DFT results

transition-state theory on RPBE with r2SCAN+rVV10's prefactor run on lone Au adatom on TiN(111) with F filling all the sites that the next N layer would occupy (remark: the same calculation in r2SCAN+rVV10 missed its lab check on barriers; the search for paths was incomplete; the adatom is metastable, as it's lower once it enters or rearranges the surface; an idealized termination; only a scale, as the barrier is under 3 kT) finished: hopping rate per path in the easiest direction at 25 °C = 1.2e+12 s⁻¹, hopping rate per path in the easiest direction at 100 °C = 1.2e+12 s⁻¹, hopping rate per path in the easiest direction at 250 °C = 1.2e+12 s⁻¹, hopping rate per path in the easiest direction at 400 °C = 1.2e+12 s⁻¹